amorphous SiO2 surface bearing 4.1 OH groups per nm², reaction [C2H3O2]* + Ru(acac)2(CO)2 → [C2H3O2]Ru(acac)2(CO)* + CO (Ru(acac)2(CO)2 = bis(acetylacetonato)dicarbonylruthenium) at a full inhibitor layer of acetic acid (bound by AcOH + OH* → C2H3O2* + H2O; 3.4 per nm²), surface cell area 1.45 nm² by HSE06-D3(BJ)//r2SCAN+rVV10 (remark: not checked against measurements; one patch of a glass that a learned potential made; the separated products may be too high; the slab has a lower form) => ΔE, separated reactants → separated products 0.50 eV
amorphous InGaZnO4 bearing 6.9 OH groups per square nanometer, surface O atom (bonded to H and Ga, and to Ga of the adsorbate; donating an H bond to O; level with the adsorbate-free surface's top heavy atom) beside intact adsorbed GaMe3, areal coverage of 0.86 per square nanometer by r2SCAN+rVV10 (remark: one small patch, and a learned potential made the glass; the surface is metastable, as it has a lower form; at best metastable, as a reacted form is lower) => length of the O–H bond 0.98 Å, length of the O–Ga bond 1.81 Å, bond length between surface O and adsorbate Ga 2.06 Å, H···O distance of the donated hydrogen bond 1.87 Å